{"compound": "K2TeBr6", "space_group": "P4/mnc", "method": "r2SCAN", "m_e* [mₑ]": 0.63}